Ba₁₆CuGa₄N₁₆Zn₃ (Imm2, no. 44)
functional: optB86b-vdW
ΔHf: -0.61 eV atom⁻¹

C₆MgN₆O₆Sr₂ (R3̄, no. 148)
functional: HSE06
ΔHf: -1.23 eV atom⁻¹

HScSe (P6̄m2, no. 187)
functional: r2SCAN
ΔHf: -1.41 eV atom⁻¹

CdHgMgRb₂Te₄ (I222, no. 23)
functional: r²SCAN+rVV10
ΔHf: -0.86 eV atom⁻¹

Na5SrNbP4 (Cmc21)
functional: HSE06
ΔHf: -0.69 eV atom⁻¹

Al₂AsGeNa (P3m1, no. 156)
functional: r²SCAN+rVV10
ΔHf: -0.39 eV atom⁻¹

AuCHf₂ (P6₃/mmc, no. 194)
functional: r2SCAN
ΔHf: -0.78 eV atom⁻¹

BaO₆PbTi₂ (I4mm, no. 107)
functional: r²SCANh
ΔHf: -2.99 eV atom⁻¹

Sb3Se2 (C2/m)
functional: r²SCAN+rVV10
ΔHf: -0.18 eV atom⁻¹

TlScS2 (R-3m)
functional: r²SCAN+rVV10
ΔHf: -1.60 eV atom⁻¹

PbLaBi3Nb2O11Te (C2/m)
functional: r2SCAN
ΔHf: -2.19 eV atom⁻¹

PS2 (P-3m1)
functional: rev-vdW-DF2
ΔHf: -0.07 eV atom⁻¹

ordered Ge₀.₅Si₀.₅As (Cm, no. 8)
functional: r2SCAN
ΔHf: -0.07 eV atom⁻¹

Al₂FeSi (P4₂/mnm, no. 136)
functional: r2SCAN
ΔHf: -0.15 eV atom⁻¹

Ga₂Nb₃Tc₄ (I4/mmm, no. 139)
functional: r2SCAN
ΔHf: -0.28 eV atom⁻¹

CCaN₂Ta₂ (P6₃/mmc, no. 194)
functional: r2SCAN
ΔHf: -1.20 eV atom⁻¹